Calculated properties

Within r2SCAN+U and HSE06, barium aluminum molybdenum oxide (Ba$_2$AlMoO$_6$) (space group I4/mmm) is found to have an optical dielectric constant of 4.67, an ε$_{ion}$ of 22.7, an optical index n of 2.16, a double refraction of 0.032, a reflectivity below the band gap of 0.135 and an electronic polarizability of 16.5 Å³ per formula unit. Within r2SCAN+U and PBEsol+U, Ca$_3$Mn$_2$Si$_3$O$_{12}$ (space group I4$_1$/a) is found to have an optical dielectric constant of 4.18, an ε$_{ion}$ of 6.16, an optical index n of 2.04, a double refraction of 0.022, a reflectivity below the band gap of 0.118 and an electronic polarizability of 27.0 Å³ per formula unit. Within HSE06, FeTi$_2$O$_2$(PO$_4$)$_2$ (space group P2$_1$/c) is found to have an optical dielectric constant of 3.69, an optical index n of 1.92, a double refraction of 0.142, a reflectivity below the band gap of 0.099 and an electronic polarizability of 19.8 Å³ per formula unit. Li2GeF6 (space group P321) was studied in HSE06, where its optical dielectric constant equals 2.00, its optical index n equals 1.41, its double refraction equals 0.013, its reflectivity below the band gap equals 0.030 and its electronic polarizability equals 5.52 Å³ per formula unit. lithium nickel tungsten oxide (Li$_2$NiW$_2$O$_8$) (space group P$\bar{1}$) was studied in HSE06, where its optical dielectric constant equals 4.18, its optical index n equals 2.05, its double refraction equals 0.100, its reflectivity below the band gap equals 0.118 and its electronic polarizability equals 16.5 Å³ per formula unit. NaCrF6 (space group Pnma) was studied in r2SCAN+U and HSE06, where its optical dielectric constant equals 2.33, its ε$_{ion}$ equals 3.29, its optical index n equals 1.53, its double refraction equals 0.025, its reflectivity below the band gap equals 0.044 and its electronic polarizability equals 7.67 Å³ per formula unit. Within HSE06, YSnF7 (space group P21) is found to have an optical dielectric constant of 2.09, an optical index n of 1.45, a double refraction of 0.010, a reflectivity below the band gap of 0.033 and an electronic polarizability of 8.56 Å³ per formula unit. titanous fluoride (space group C2/c) was studied in r2SCAN+U and HSE06, where its optical dielectric constant equals 2.36, its ε$_{ion}$ equals 4.26, its optical index n equals 1.54, its double refraction equals 0.023, its reflectivity below the band gap equals 0.045 and its electronic polarizability equals 4.12 Å³ per formula unit. Within r²SCAN, gold oxide (AuO) (space group P2$_1$/c) is found to have an optical dielectric constant of 11.3, an ε$_{ion}$ of 1.07, an optical index n of 3.35, a double refraction of 0.971, a reflectivity below the band gap of 0.292 and an electronic polarizability of 5.45 Å³ per formula unit. Within HSE06, KSbP$_2$Se$_6$ (space group P2$_1$) is found to have an optical dielectric constant of 6.44, an optical index n of 2.54, a double refraction of 0.104, a reflectivity below the band gap of 0.189 and an electronic polarizability of 42.2 Å³ per formula unit. Within r2SCAN and r2SCAN+rVV10, germanium disulphide (space group P4$_2$/nmc) is found to have an optical dielectric constant of 5.63, an ε$_{ion}$ of 2.88, an optical index n of 2.37, a double refraction of 0.229, a reflectivity below the band gap of 0.166 and an electronic polarizability of 9.63 Å³ per formula unit. Experimentally, GeS2 (amorphous) has a refractive index of 2.2 (at 589 nm). Within r²SCAN, lithium lanthanum polyphosphate (space group C2/c) is found to have an optical dielectric constant of 2.60, an ε$_{ion}$ of 3.67, an optical index n of 1.61, a double refraction of 0.007, a reflectivity below the band gap of 0.055 and an electronic polarizability of 19.6 Å³ per formula unit.